Calculated properties

| Formula | Symmetry | Theory | Calculated Eg,dir − Eg (GLLB-SC) [eV] |
|---|---|---|---|
| AgAl3As2Se2 | P-4m2 | GLLB-SC | 0.00 |
| Mg₂SnGeP₄ | I4̄ | GLLB-SC | 0.07 |
| LiCdZnInTe₄ | I4̄ | GLLB-SC | 0.00 |